DFT results

With r2SCAN+rVV10, we obtain for a Si₂Ge≡Ge• centre near the SiO2/relaxed Si0.5Ge0.5(001) interface (0.5 Å into the Si0.5Ge0.5 from interface 2, total charge 0, reaction: Ge-H + HCl → Ge-Cl + H2) (remark: one path at one site in one model; not checked against measurements) a ΔETS relative to a lone neutral passivated DB and HCl gas of 1.30 eV, an energy of the reaction end point, taking the isolated charge-neutral passivated site plus HCl(g) as zero of 0.19 eV and a reaction energy referenced to isolated reactants, with the products fully separated of -0.37 eV.
With DFT-r2SCAN, we obtain for silicon dangling bond with two Si neighbors and one O neighbor, near the interface between Si(001) and Al2O3 (0.6 Å into the Si from interface 1, the upper (001) face of Si against Al2O3, total charge 0, reaction: among the atoms of Si-H + HCl, a step that breaks Si-H and O-H and forms Si-Cl, Al-O and H-H) (remark: one path at one site in one model; a more direct path may be much lower; not checked against measurements) a ΔETS relative to a lone neutral passivated DB and HCl gas of 1.11 eV.